Mo(110), with half a layer of O in threefold hollows (2×1), surface Mo atom (bonded to O and 10 Mo, and to Cl of the adsorbate; 1.1 Å below the adsorbate-free surface's top heavy atom; one of 4 alike) beside reacted Cl2 (split into 2 × Cl (on Mo)), coverage 0.89 per nm²
functional: r2SCAN on r2SCAN+rVV10 geometries
remark: other products may be lower
Q<sub>Bader</sub> of Mo (ground state): 0.48 e
QTAIM charge of Mo in the presence of the core hole, including the hole's charge: 0.04 e
highest minus lowest initial-state Mo 3d5/2 core-level shift (CLS) among like atoms: 0.11 eV